Q: What does SevenNet-l3i5 (machine-learned potential) give for trigonal CrMo₂Hf₃N₆ (space group P3m1) (uniaxially strained by +2% along [112̄0]) (remark: not the ground state)?
A: The energy relative to the unstrained cell is 3.305 meV/atom and the uniaxial stress, positive in tension is 4.837 GPa.